Simulation summary

At the r2SCAN+rVV10 level, monoclinic CsSH (cesium hydrogen sulfide) (P2_1/m) shows a formation energy of -0.94 eV/atom. As measured, CsSH (Pm-3m) has a formation enthalpy of -263.2 kJ/mol. According to r2SCAN, orthorhombic intermetallic La2Zn5Al (Cmcm) has a bulk modulus of 68 GPa. According to r2SCAN+rVV10, tetragonal intermetallic Ni8Zn (I4/mmm) has a bulk modulus of 216 GPa. According to HSE06, CaInBr3 (Cmcm) has a calculated least direct gap of 4.12 eV.